DFT results

e + BF(OH) → OH + BF+ + 2e (dissociative ionization, gas phase)
functional: PBE0-D3(BJ)//ωB97X-D3(BJ)
remark: not checked against measurements
0 K thermochemical limit for the reaction: 15.09 eV

an adatom of Si on free-standing monolayer 2H-WS2
functional: r2SCAN+rVV10
charge state with the lowest formation energy at midgap E_F: 0.00 e

La-doped wurtzite GaN with La on 33.3% of cation sites, stress-free, one quasi-random Ga32La16N48 cell, single domain
functional: DFT (LDA)
remark: not checked against measurements
e33 piezoelectric coefficient: 1.15 C m⁻²
e31 piezoelectric coefficient: -1.25 C m⁻²
e15 piezoelectric coefficient: -0.85 C m⁻²
e31,f piezoelectric coefficient of a substrate-clamped film: -1.82 C m⁻²

one Mo atom on free-standing single-layer h-BN with a one-ring hole of six atoms, mono-H-terminated at its 6 rim atoms
functional: RPBE on r2SCAN+rVV10 geometries
remark: not checked against measurements; the top is a crossing of two electronic states; a trap on the path costs more to leave; assumes that the spin changes freely
cross-layer diffusion barrier starting at the landing site: 0.60 eV

Ta2Si (I4/mcm)
functional: RPBE + defect scattering theory
remark: not checked against measurements; spin-orbit coupling would change it
Δρ_0 per at.% excess Si, Si_Ta antisite-compensated, dilute limit: 34.4 μΩ-cm

3C-SiC (F-43m), nitrogen in an interstitial position (N_i), neutral, 1 unpaired electron
functional: DFT (PBEsol)
remark: from a small supercell, whose images affect the defect strongly; rough, as its distortion may be an artifact of one k-point
on-site IFC of N (softest axis): 3.6 eV/Å²
middle eigenvalue of the on-site force-constant matrix of N: 38.8 eV/Å²
on-site IFC of N (stiffest axis): 45.9 eV/Å²

step in which adsorbed CH3C(CH)CHC(CH3)CH2O and adsorbed O react to give adsorbed CH3C(C)CHC(CH3)CH2O and adsorbed OH on Ru(10-11)
functional: harmonic transition-state theory on r2SCAN+rVV10//rev-vdW-DF2
remark: the same calculation in rev-vdW-DF2 missed its lab check on barriers
log₁₀(k_1/s⁻¹), forward step, per site with θ = 1 for each adsorbed reactant, T = 200 °C: -1.0
log₁₀(k_1/s⁻¹), forward step, per site with θ = 1 for each adsorbed reactant, T = 300 °C: 1.5
log₁₀(k_1/s⁻¹), forward step, per site with θ = 1 for each adsorbed reactant, T = 400 °C: 3.3
log10 of the reverse rate constant in s⁻¹ at 300 °C, per site at unit coverages: 1.7

MoF3* dissociation to MoF2* and F* on the Mo/N termination of β-Mo2N(001)
functional: rev-vdW-DF2
remark: this method puts whole depositions too far uphill
surface reaction energy ΔE, each adsorbate in its own cell: 0.01 eV